Simulation summary

r²SCAN gives Sc5Te2 (space group P-1) (spin polarisation off) a calculated density of 4.65 g/cm³, a crystal binding energy relative to isolated atoms of 4.20 eV per atom and a density of states at the Fermi energy of 0.708 per eV per atom.
RPA, on RPBE's structures predicts that GaIr3Tb2(01-12) (space group R-3m) has a ΔE_ads of CO at the RPA level of -2.45 eV.
G₀W₀@r²SCAN predicts that chalcopyrite SnCdP2 (start: r²SCAN) has a G0W0-corrected r2SCAN minimum direct band gap of 1.13 eV and a lowest direct bandgap relative to the fundamental bandgap (one-shot GW from r2SCAN) of 0.00 eV. As measured, it has a band gap of 1.17 eV (chalcopyrite, 298 K, direct).
r²SCAN+rVV10 predicts that MoO3-II (space group P21/m) has an E_form of -2.07 eV per atom. Measurements on MoO3 (orthorhombic, Pnma) find a formation enthalpy of -745 kJ/mol (298 K).
r²SCAN gives MgCN2 (space group R-3m) an E_form of -0.76 eV per atom. Experimentally, it has a formation enthalpy of -60.3 kcal/mol (298 K).
r²SCAN predicts that Heusler GaTaRu2 (space group Fm-3m) has a calculated density of 12.93 g/cm³, a crystal binding energy relative to isolated atoms of 6.50 eV per atom and a density of states at the Fermi energy of 0.016 per eV per atom.
r²SCAN+rVV10 predicts that BiAlCdTe (space group R3m) has a computed bandgap of 0.44 eV.
r²SCAN+rVV10 gives InMg3N (space group Pm-3m) an incompressibility of 78 GPa.
r²SCAN gives Pt7Co3 (space group C2/m) a magnetic moment per atom of 0.88 Bohr magnetons per atom.
r²SCAN predicts that ZnIr5Mg2B2 (space group P4/mbm) has a calculated density of 14.15 g/cm³, a ΔE vs. competing phases of -56 meV per atom, a crystal binding energy relative to isolated atoms of 5.79 eV per atom and a density of states at the Fermi energy of 0.30 per eV per atom.
r²SCAN+U gives the (101) surface of TiV2O6 (space group Cm) a specific surface energy of 0.83 J/m2.
r²SCAN gives a neutral Br monovacancy in Ba2AsBr (space group R-3m) a M_tot(with vacancy) − M_tot(pristine) of 1 μB.
r²SCAN+rVV10, for its lowest face gives Sr2CuF6 (space group Cmce) a surface energy of 0.61 J/m2 and an ionization potential of the surface of 7.37 eV.
HSE06 gives MgCaS2 (space group R-3m) a computed bandgap of 3.77 eV.
r²SCAN predicts that Mo2TaTi2(110) (space group I4/mmm) (remark: on (110), next to Mo and Ti) has an E_ads(dissociated H2O, adjacent fragments, r2SCAN) of -3.43 eV.
r²SCAN gives Sn7Ge16MoO48 (space group P1) an E_form of -1.76 eV per atom.